Simulation summary

| Compound | Case | Method | Remark | Result |
|---|---|---|---|---|
| amorphous In-Ga-Zn oxide (In:Ga:Zn = 1:3:2) | H atom (of a hydroxyl; nearest O at 0.974 and 2.28 Å; its O has Zn at 2.13 Å (which has 4 O), In at 2.24 Å (5 O), In at 2.31 Å (5 O)) at interstitial H (charge -1; as a hydroxyl; nearest metals Zn at 2.6 Å, In at 2.6 Å, In at 2.7 Å, Ga at 3.0 Å and Ga at 3.1 Å) | HSE06 on r²SCAN geometries | such values missed their lab check, which had only other elements; a learned potential made the glass; metals trap two of the electrons, and in HSE06 such forms are almost never as stable as charge +1 | C_Q (e²qQ/h) of ²H 0.278 MHz; electric field gradient asymmetry parameter 0.02 |
| Ba-doped SrTiO₃ perovskite (1 Ba replacing Sr per 4 f.u.) | (001)-oriented Pm film, misfit strain um = 0%, pseudocubic lattice vectors ordered a ≤ b | DFT (LDA) | not checked against measurements; for one orientation of the dopants; its symmetry isn't settled | length of lattice vector a 3.879 Å; b 3.879 Å; lattice constant c 3.878 Å; volume per formula unit 58.36 Å³; mean octahedron–anion–octahedron bond angle 176.8 deg |
| zincblende Al₀.₇₅Sc₀.₂₅N with 8.33% Lu cation substitution | zero external stress, random alloy modelled by one Al₃₂Sc₁₂Lu₄N₄₈ SQS | HSE06 on r²SCAN+rVV10 geometries | not checked against measurements | VBM relative to wurtzite, aligned at the anions -0.08 eV; ΔEc relative to wurtzite (anion-aligned) -0.81 eV |
| the gas-phase dissociative electron attachment e⁻ + HNEtMe → C2H5 + NHMe⁻ | parent molecule: ethylmethylamine | CCSD(T)//ωB97X-D3(BJ) | not checked against measurements | thermochemical threshold at 0 K 3.02 eV |
| the gas-phase dissociation AsH2(OtBu) → AsH2 + OtBu | - | r²SCAN-D4//ωB97X-D3(BJ) | not checked against measurements | bond dissociation energy (BDE) at 0 K 2.58 eV |
| amorphous HfO2 with 6.7 OH per nm² | BCl3 adsorbed, 1.19 nm² cell, gas at 10 Pa | transition-state theory on HSE06-D3(BJ)//r²SCAN+rVV10 | not checked against measurements; includes a surface proton's move; one patch of a glass that a learned potential made | log10 of the equilibrium fractional coverage of the molecular (non-dissociated) precursor state at 250 °C, ignoring its reactions 0.0 |
| gas-phase reaction P(OiPr)3 + NH3 → P(NH2)(OiPr)2 + iPrOH | - | r²SCAN-D4//PBE0-D3(BJ) | not checked against measurements | ΔH_298K for the reaction 43.5 kJ mol⁻¹ |
| periclase (magnesium monoxide) | Mg-site P (P_Mg), charge state +3, free-carrier scattering neglected, defect concentration 1 × 10²⁰ cm⁻³, T = 300 K, RTA | PBEsol (partly with r²SCAN force constants) + T-matrix and Boltzmann transport | the same calculation in r2SCAN missed its lab check on dopants that give free carriers; the defect's scattering is probably a little low | frequency below which phonons contribute 50% of κL 5.4 THz; phonon mean free path (MFP) at which cumulative κ reaches 50% of the total 36 nm |
| V_Al–O_N complex at the 180° (101̄0) domain wall in wurtzite AlN | IDB*-type inversion domain wall (zigzag), defect in the -2 charge state at (0.333, 0.667, 0) and (0.333, 0.667, -0.5) of the non-polar reference cell, areal defect density 1/93 Å⁻², flat-wall migration | LDA on r²SCAN+rVV10 geometries | not checked against measurements; the defect partly reverses its neighbours; uncorrected for its images' field, which can attract the wall | Ea for the wall step through the defect, easier direction 1.719 eV; domain-wall step barrier through the defect, harder direction 2.142 eV; overall activation energy for the domain wall to cross the defect, easier direction 3.264 eV; Ea for domain-wall motion past the defect (overall, hard direction) 4.132 eV |
| SiH₄ adsorbed on the bare (111) facet of Pt | coverage 0.94 per nm², reacted: split into SiH (on Pt) and 3 × H (on Pt), 3 Si-H bonds opened | rev-vdW-DF2 | - | shortest bond from adsorbate Si to surface Pt 2.29 Å |
| gaseous Hf(NMe2)(OH)2 | name: (dimethylamido)dihydroxohafnium | ωB97M-V without VV10//ωB97X-D3(BJ) | - | μ 0.77 D |
| SiMe3(OH) adsorbed on α-cristobalite SiO2(101) with 2.4 OSiMe3 and 2.4 OH per nm² | intact molecule, surface coverage 0.61 nm^-2 | r²SCAN+rVV10 | not checked against measurements; distant slab atoms move, so it may depend on the cell's size; one of several forms of this termination | adsorption energy (negative if bound) -0.71 eV |